Compound & Symmetry & System & Theory & Result \\
\hline
Ir8PdPt & P4/m & - & DFT-HSE06 & density of states within about 0.4 eV of the Fermi level 0.808 states/eV per atom; highest zone-centre vibration of the computed cell 214.4 cm⁻¹; energy of mixing from Ir4Pt and Ir4Pd in the I4/m structure -0.664 meV/atom \\
Ga3N2As & P3m1 & under biaxial strain of +2% in the (10-10) plane, other dimensions fixed & DFT-PBEsol & density of states within about 0.4 eV of the Fermi level 0.157 states/eV per atom; energy relative to the unstrained cell 9.428 meV/atom; mean in-plane stress, positive in tension 5.064 GPa \\
ScTiZr6Cu4 & I4mm & - & DFT-PBEsol & density of states within about 0.4 eV of the Fermi level 0.739 states/eV per atom \\
Sr2CaNi3Si6 & C2/m & - & DFT-HSE06 & density of states within about 0.4 eV of the Fermi level 0.250 states/eV per atom \\
Hf2Co4AgAu & I4/mmm & - & DFT-PBEsol & density of states within about 0.4 eV of the Fermi level 0.750 states/eV per atom; spin polarisation near the Fermi level -58.50 %; shear modulus (Hill average) 102.2 GPa; Young's modulus (Hill average) 261.7 GPa; highest zone-centre vibration of the computed cell 249.8 cm⁻¹; largest spin moment on one atom 0.517 μB \\
RhCu2Ag2 & C2/m & - & DFT-PBEsol & density of states within about 0.4 eV of the Fermi level 0.653 states/eV per atom; shear modulus (Hill average) 39.71 GPa; Young's modulus (Hill average) 110.0 GPa; highest zone-centre vibration of the computed cell 213.7 cm⁻¹; energy of mixing from RhCu4 and RhAg4 in the I4/m structure 72.67 meV/atom; Poisson's ratio (Hill average) 0.385 \\
HfTi2V6Mn3 & Immm & (001) plane strained biaxially by -3.6% & DFT (LDA) & density of states within about 0.4 eV of the Fermi level 1.035 states/eV per atom \\
BaMgAu2Zn & F222 & - & vdW-DF & density of states within about 0.4 eV of the Fermi level 0.452 states/eV per atom \\